First-principles data

(110) face of bare tantalum, ordered monolayer of the amine C6H7N (R-NH2 → RNH2*, R = phenyl), 4.35 molecules per nm², 2 per cell by rev-vdW-DF2 (remark: this kind of calculation missed its lab check; such tilts were far too large; not every molecule is bonded to the surface; a ring has leant over, and binds through its carbons) => mean tilt of the tails from the surface normal 65.5 degrees